DFT results

formula	space group	functional	ΔEf [eV per atom]
rock-salt SnSb	Fm3̄m, no. 225	DFT-PBEsol	0.0